Calculated properties

r²SCAN gives Pd2Pt6Cu (space group P-6m2) an average interband ε₂ between 800 and 2500 nm of 56.
r²SCAN gives Ti2NbGe (space group P4/mmm) an average interband ε₂ between 800 and 2500 nm of 39.
r²SCAN predicts that Ta5Mn (space group C2/m) has an average interband ε₂ between 800 and 2500 nm of 34.
r²SCAN gives Zr4CuInC2 (space group P-6m2) an average interband ε₂ between 800 and 2500 nm of 35.
r²SCAN gives YbCu2Ge2 (space group I4/mmm) an average interband ε₂ between 800 and 2500 nm of 36.
r²SCAN gives Ni2Cu6Au (space group R-3m) an average interband ε₂ between 800 and 2500 nm of 36.
r²SCAN predicts that DyMnGe (space group Pnma) has an average interband ε₂ between 800 and 2500 nm of 24.
r²SCAN gives Ti2NiAl (space group I4/mmm) an average interband ε₂ between 800 and 2500 nm of 39.
r²SCAN gives Y3Rh2Sn4 (space group C2/m) an average interband ε₂ between 800 and 2500 nm of 28.
r²SCAN predicts that BaAgAl2Sn (space group I4mm) has an average interband ε₂ between 800 and 2500 nm of 17.
r²SCAN predicts that TiCrB (space group C2/m) has an average interband ε₂ between 800 and 2500 nm of 33.
r²SCAN gives CeFeGe3 (space group I4mm) an average interband ε₂ between 800 and 2500 nm of 34.
r²SCAN gives MgNb2Pd9 (space group P4/mmm) an average interband ε₂ between 800 and 2500 nm of 37.
r²SCAN gives EuFeOSe (space group P4/nmm) an average interband ε₂ between 800 and 2500 nm of 4.6.
r²SCAN predicts that BaAuSn2Ge (space group I4mm) has an average interband ε₂ between 800 and 2500 nm of 28.
r²SCAN gives HfPdIn (space group P-62m) an average interband ε₂ between 800 and 2500 nm of 25.
r2SCAN+rVV10 gives CaLa2N (space group P-3m1) an average interband ε₂ between 800 and 2500 nm of 32.
r²SCAN predicts that Y2Pt3ZnSi4 (space group P-4m2) has an average interband ε₂ between 800 and 2500 nm of 25.
r²SCAN gives Y2ZrRu (space group Imm2) an average interband ε₂ between 800 and 2500 nm of 36.
r²SCAN predicts that Mg2NiGe2 (space group C2/m) has an average interband ε₂ between 800 and 2500 nm of 21.
r²SCAN predicts that ordered SrGa2.5Al1.5 (space group Ibam) has an average interband ε₂ between 800 and 2500 nm of 26.
r²SCAN predicts that Ti5Rh6Zn (space group Immm) has an average interband ε₂ between 800 and 2500 nm of 34.
r²SCAN predicts that HfRhGe (space group P-62m) has an average interband ε₂ between 800 and 2500 nm of 24.
r²SCAN predicts that LaRu2As2 (space group I4/mmm) has an average interband ε₂ between 800 and 2500 nm of 16.
r²SCAN gives MoNi2Rh (space group Pnma) an average interband ε₂ between 800 and 2500 nm of 57.
r²SCAN predicts that SrLa3Pt8 (space group R3m) has an average interband ε₂ between 800 and 2500 nm of 39.
r²SCAN predicts that Pd12Cu3Sn (space group P4/mmm) has an average interband ε₂ between 800 and 2500 nm of 49.
r²SCAN predicts that PaPtCu (space group P63/mmc) has an average interband ε₂ between 800 and 2500 nm of 35.
r²SCAN gives LaPd7P2 (space group I4/mmm) an average interband ε₂ between 800 and 2500 nm of 23.
r²SCAN predicts that La2Rh4PdSb3 (space group P-4m2) has an average interband ε₂ between 800 and 2500 nm of 32.
r²SCAN predicts that Nb6MoRu5 (space group Immm) has an average interband ε₂ between 800 and 2500 nm of 50.
r²SCAN predicts that Pt6B (space group Fddd) has an average interband ε₂ between 800 and 2500 nm of 44.